Calculated properties

Crystal & Space group & Case & Theory & Result \\
\hline
Pb$_{2}$CSn & P3m1 & - & GGA-PBE & DOS within ~0.4 eV of E$_{F}$ 0.477 states/eV per atom \\
Co$_{4}$AgAuZn$_{2}$ & P2$_{1}$/m & (2+2) SL & LDA & crystallographic density D$_{x}$ 11.31 g cm⁻³; average nearest-neighbor distance 2.492 Å; lattice parameter a 4.416 Å; lattice parameter b 2.642 Å; c-axis length 16.92 Å; conventional-cell β 93.26 ° \\